scalar-relativistic PBE0 gives an isolated H⁰–N⁰ atom pair (state: lowest found, energy reference: free atoms) (remark: not checked against measurements) an interaction energy (0.05 Å apart) of 1540.1 eV, an interaction energy (0.07 Å apart) of 1000.4 eV, an interaction energy (0.1 Å apart) of 616.5 eV, an interaction energy (0.125 Å apart) of 447.8 eV, an interaction energy (0.15 Å apart) of 340.4 eV and an interaction energy (0.2 Å apart) of 212.7 eV. PBEsol ΔSCF on r2SCAN geometries gives Cl at the S position in 2H-WS2 (2H polytype, at the measured lattice, charge +1, atom: W with 5 S at 2.39 to 2.40 Å and 1 Cl at 2.47 Å, 2.5 Å from the defect) (remark: such values missed their lab check, which had only other elements) a core-level W 4f binding-energy shift (relative to the perfect crystal) of 0.65 eV. PBEsol + transition-state theory with r2SCAN vibrations gives Ir vacancy in IrSi in Pnma (remark: the same calculation in r2SCAN missed its lab check on diffusion in compounds; the perfect crystal would probably distort at 0 K; a lower path may exist; the crystal distorts easily, so it may depend on the cell; an unusually small prefactor, for which the harmonic approximation is untested) a log10 of the defect's own diffusion coefficient in cm²/s at 300 °C (along b) of -29.4. r2SCAN-D4//PBE0-D3(BJ) gives the gas-phase reaction SiH2Cl2 + HF → SiHFCl2 + H2 a reaction enthalpy at 298 K of -138.0 kJ/mol. transition-state theory on ωB97M-V//PBE0-D3(BJ) predicts that the gas-phase reaction AsH3 + HF → AsH2F + H2 (remark: not checked against measurements; the barrier from the reactants' complex may be much higher) has a log10 of the rate per molecule in s⁻¹ under 100 Pa of the co-reactant (200 °C) of -20.5, a log10 of the rate per molecule in s⁻¹ under 100 Pa of the co-reactant (300 °C) of -16.2 and a log10 of the rate per molecule in s⁻¹ under 100 Pa of the co-reactant (400 °C) of -13.2. transition-state theory on optB88-vdW//r2SCAN+rVV10 gives the reaction N-H* + Hf(OiPr)4 → N-Hf(OiPr)3* + iPrOH (Hf(OiPr)4 = tetraisopropoxohafnium) on AlN(0001) slab in which three of every four top aluminum atoms carry NH2 and the fourth carries NH3 (at a gas pressure of 10 Pa, in a 1.00 nm² simulation cell) (remark: r2SCAN+rVV10 missed its lab check on sticking probabilities; a lower path may exist; crowded by its periodic images; the polar slab has an unscreened field) a Arrhenius activation energy of the reaction from the adsorbed state (250 °C) of 0.92 eV, a log10 of the rate constant of the reaction from the adsorbed state in s⁻¹ (250 °C) of 2.4, a log10 of the reverse rate constant in s⁻¹ (250 °C) of 0.7 and a log10 of the reaction probability per collision (250 °C) of -3.7. rev-vdW-DF2//r2SCAN+rVV10 gives the reaction NH3(g) + CH3* → NH2* + CH4(g) (exchange with a surface group; the molecule's H atom bonds to the surface group's C atom, and the rest of the molecule stays on the surface) at a surface Ga atom on otherwise H-terminated GaN(0001) with one Al atom substituted at the nearest equivalent top-layer site not bonded to the reaction site (3/4 ML H, with an H-terminated Ga neighbour, 1.05 nm² supercell) (remark: not checked against measurements) an activation barrier (from the adsorbed state) of 1.47 eV, a transition-state energy (relative to the separated reactants) of -0.32 eV and a reverse barrier (from the adsorbed products) of 0.22 eV. r2SCAN on r2SCAN+rVV10 geometries predicts that the reaction Si-CH3 + H2O → Si-OH + CH4 of one molecule with one Si-CH3 bond in hydrogenated amorphous silicon carbide (SiC:H) with 42% H (modelled as Si40C44H60) (at one 1.89 Å bond picked as typical, with the attacked Si bonded to 4 C, and the leaving C to 3 H and 1 Si at angles of 104°, 109° and 122° to the bond) (remark: not checked against measurements; the glass is a bond-switching model) has an energy of the molecule beside the bond before it reacts (relative to the free gas and the empty glass) of -0.24 eV.